Calculated properties

Within HSE, the (100) surface of Au2Ag3Zn6 (C2/m) (18.7 Å film) is found to have a mean density of states in a window of roughly ±0.2 eV centred on E_F of 0.293 states/eV per atom.
Within HISS, the (100) facet of Cu₂MnSiS₄ (I4̄2m, tetragonal) (d_slab = 10.6 Å) is found to have a max. atomic spin moment m_s of 4.366 Bohr magnetons.
Within HSE, Ca₂W₂N₅ (C2/m, monoclinic) (remark: doubtful: it includes the strain energy of another functional's geometry) is found to have a formation energy per atom of -0.7 eV per atom.
A neutral aluminum monovacancy (V_Al) (site 2 of 3) in TiRh₄Al₅ (P4/mmm, tetragonal) (40-atom supercell, elemental reference states) was studied in r²SCAN+SOC (remark: doubtful: it includes the strain energy of another functional's geometry), where its energy of formation equals 2.7 eV.
Within r²SCAN, a potassium-for-strontium substitution (K_Sr) in SrTa₃O₆ (R3m, rhombohedral) (sublattice concentration 1/5) is found to have a lattice parameter a of 12.15 angstrom, a cell parameter along the c axis of 2.813 angstrom, a mean dopant–neighbour distance over the 8 closest atoms of 2.649 angstrom and a change in average atomic volume of -0.155 %.
The (010) facet of CuInSTe (Cc, monoclinic) (d_slab = 4.1 Å) was studied in WC, where its calculated minimum vertical band gap equals 1.526 eV.
Within N12, a tellurium-for-antimony substitution (Te_Sb) (site 3 of 4) in In₆PAsSb₄ (P1, triclinic) (sublattice concentration 1/8) is found to have a calculated HOMO-LUMO energy gap ΔE_HL of 0.000 eV.
The (110) facet of ZrTa₃Ga₂ (Fmm2, orthorhombic) (d_slab = 8.9 Å) was studied in GGA-PBEsol, where its work function equals 4.1 eV.
Within HSE, the (100) facet of zircon LuVO₄ (d_slab = 7.0 Å) is found to have a conduction band minimum below the vacuum level of 3.7 eV.
Within HISS, Nb₂Pt (P4/nmm, tetragonal) is found to have a mean density of states in a window of roughly ±0.4 eV centred on E_F of 0.629 states/eV per atom.
Within GGA-PBEsol, a neutral nickel monovacancy (V_Ni) (6-fold site) in La₂Ni₃Ga₂ (P2₁/m, monoclinic) (cell size N_atoms = 28) is found to have a mean density of states in a window of roughly ±0.4 eV centred on E_F of 0.669 states/eV per atom.
Within GGA-PBEsol, Ca2Sn2TeSeO12 (C2) is found to have a formation energy per atom of -1.8 eV per atom.